Computed values

formula; space group; system; theory; remark; result
MgO; Fm-3m; Ge on Mg's site, net spin 0 μB at charge +2 and 1 μB at charge +1; DD-r2SCAN; "one charge is never the lowest (negative U); such values missed their lab check"; "vertical photoionization energy for electron emission from charge state +1 5.20 eV; vertical emission energy for radiative capture of a hole by the defect in charge state +1 3.43 eV"
monoclinic HfO2; P21/c; Ba on Hf's site next to F on O's site, on the O site with 3 Hf neighbours at a mean 2.08 Å, net spin 1 μB at charge -2 and 0 μB at charge -3; HSE06; "it has rearranged away from the named sites; one charge is never the lowest (negative U); such energies were too low in their lab check"; vertical photoionization energy for electron emission from charge state -3 1.06 eV
α-quartz SiO2; P3221; Ge on Si's site next to a vacancy of O, net spin 0 μB at charge 0 and 1 μB at charge -1; HSE06; "the same atoms are lower as another defect; such energies were too low in their lab check"; "vertical photoionization energy for electron emission from charge state -1 2.88 eV; vertical emission energy for radiative capture of a hole by the defect in charge state -1 4.94 eV"
rutile (TiO₂); -; Ga substitutional on Ti (GaTi), spin magnetic moments of 1 and 0 μB in charge states 0 and -1, respectively; DD-r2SCAN; "depends on the cell's size; the host also self-traps holes; such values missed their lab check"; vertical optical ionization energy, hole to the valence band, initial charge state 0 1.78 eV